First-principles data

Q: What does DFT (PBEsol) give for the (001) surface of Pd2Ni [C2/m] (11.6 Å film)?
A: The surface energy is 1.71 J/m2.